[r2SCAN on HSE06 geometries] baddeleyite-type HfO2, Al–Ti complex (AlHf–TiHf), charge 0, spin 1/2, about C1 symmetry, nucleus: O with 1 Al at 1.85 Å and 2 Hf at 2.03 to 2.13 Å, 2.68 Å from the atom with the most spin (remark: a lower, rearranged state exists): quadrupole coupling eQVzz/h of ¹⁷O = -0.87 MHz, net spin on the atom (in its Voronoi cell) = 0.047 electrons
[r2SCAN with semicore states] amorphous oxide of In and Zn in the atomic ratio 1:2, O atom (bonded to 1 In and 4 Zn at 2.01 to 2.29 Å), pristine, quenched model 6 (remark: such values missed their lab check; a learned potential made the glass): quadrupole coupling C_Q of ¹⁷O = 1.43 MHz
[r2SCAN meta-GGA] hexagonal BN, O–H complex (O_N–H_i), at the measured lattice, charge +1, Cs symmetry, atom: the defect's O, with 3 B as neighbours: on-site force constant (stiffest axis, with all other atoms held) = 39.2 eV/Å², on-site force constant (middle axis, with all other atoms held) = 33.2 eV/Å², on-site force constant (softest axis, with all other atoms held) = 8.28 eV/Å²
[DFT-LDA] 8-formula-unit perovskite BaZrO3 cell containing 2 N in place of O and 1 vacant O site, most stable configuration found, fully relaxed, P1 symmetry, pseudocubic a ≤ b ≤ c, clamped single-domain values at 0 K (remark: the same calculation in r2SCAN+rVV10 missed its lab check; functionals disagree on whether it's polar; the cell is polar, so this may be a frozen ferroelectric's response): lowest principal static permittivity = 40.7, middle principal static permittivity = 41.4, highest principal static permittivity = 43.4
[RPBE + transition-state theory with a kT/h prefactor] SiO2 on Si(001) (model 3), Si dangling bond (backed by three Si, a centre of the Pb family) near the interface, 0.9 Å into the Si from interface 1, total charge 0, reaction: Si-H + H′2 → Si-H′ + HH′ (remark: one path at one site in one model; the same calculation in HSE06 missed its lab check): log10 of the zero-point-corrected forward rate per second (at 125 °C) = -18.0, log10 of the zero-point-corrected forward rate per second (at 400 °C) = -5.1, log10 of the zero-point-corrected reverse rate per second (at 125 °C) = -15.5, log10 of the zero-point-corrected reverse rate per second (at 400 °C) = -3.7
[DFT (PBEsol)] diffusion of the F interstitial or interstitialcy along the Σ7 (21-30) twin boundary in WC-type TaN (remark: not checked against measurements): segregation energy from the same defect in bulk TaN (negative if bound) = -4.07 eV
[TASK] vacant O site with NH introduced, near the interface of amorphous HfO2 on amorphous SiO2, distance from interface 1 into the amorphous HfO2: 0.3 Å (remark: one site in one model; the glass itself may hold the carrier; the same calculation in HSE06 missed its lab check): transition level above valence band of amorphous HfO2 (+2/0) = 0.30 eV
[r2SCAN meta-GGA] AlAs [F-43m], under a constant hydrostatic tension of 2 GPa, in tension along [111], other stresses relaxed, stress and strain counted from the hydrostatic state: transverse strain (perpendicular to the load and to [1-10], at 15% tensile strain) = -1.3 %, transverse strain (perpendicular to the load and to [1-10], at 17.5% tensile strain) = -1.3 %
[rev-vdW-DF2] bare Al(111), ordered monolayer of the thiol C11H24OS (R-SH → RS* + ½ H2, R = 11-hydroxyundecyl), 4.15 molecules per nm², 2 per cell (remark: not checked against measurements): work function of the uncoated surface = 4.23 eV
[HSE06 hybrid DFT] Si2CN4 [Aea2], interstitial Co (remark: a lower state may be missing; this method missed its lab check): highest stable charge = 2 e
[PBEsol ΔSCF on r2SCAN geometries] rutile TiO2, Cr incorporated on the Ti sublattice (CrTi), charge +2, atom: O with 1 Cr at 1.69 Å and 2 Ti at 2.16 to 2.22 Å, 1.7 Å from the defect (remark: such values missed their lab check; less sure, as charge may have moved towards the hole): core-level O 1s binding-energy shift (relative to the perfect crystal) = 0.66 eV
[RPBE on r2SCAN geometries] HfB2 [P6/mmm], Zn migration by the interstitial mechanism (remark: not checked against measurements; a lower path may be missing): migration barrier (along [001]) = 3.50 eV, upper bound on the migration barrier (in all three dimensions) = 3.63 eV, migration barrier as a true interstitial, never resting on a host atom's site = 0.26 eV
[HSE06 hybrid DFT] Ge4SeS3 [P-1], Pt on Ge's site, an ordered alloy, on the 2i site with 2 S + 1 Se neighbours at a mean 2.48 Å (remark: a charge may not be stable; a further charge may be stable): highest stable charge = 1 e
[r2SCAN ΔSCF on r2SCAN+rVV10 geometries] bare Ru(0001) surface, Cl atom (in Cl3Si; bonded to Si, and to Ru of the surface; one of 2 alike) of the adsorbed product of the step SiCl4 → SiCl3* + Cl*, adsorbed at a surface density of 0.99 × 10¹⁴ per cm² (remark: its lab check passed, but had no case like this; the product may have lower forms): core-level Cl 2p3/2 binding energy (from the Fermi level, calibrated to one measured line) = 199.19 eV
[HSE06 ΔSCF on r2SCAN geometries] amorphous oxide of Ga and Zn in the atomic ratio 2:1, O atom (neighbours Ga at 1.88 Å (which has 4 O), Ga at 1.91 Å (4 O), Zn at 1.93 Å (3 O); 2.98 Å from the defect) at an O vacancy (charge +2; the missing O was bonded to 2 Ga and 1 Zn; nearest metals Zn at 2.6 Å, Zn at 3.0 Å, Ga at 3.1 Å, Ga at 3.2 Å and Ga at 3.6 Å) (remark: not checked against measurements; a learned potential made the glass; without the cell's charged background, about 0.2 eV higher per unit of positive charge): core-level O 1s binding-energy shift (relative to its element's mean in the defect-free film) = 0.92 eV
[ωB97M-V/SMD//B3LYP-D4] aqueous cleavage of the Si-P bond of SiH2(OH)-PH2 (a cluster model of phosphorus-doped silicon) by water (helped by H3PO4), explicit solvation by 3 further H2O, 1 mol dm⁻³ etchant, by an associative mechanism (remark: this method missed its lab check): electronic energy of the product complex relative to the separated reactants = -95.4 kJ/mol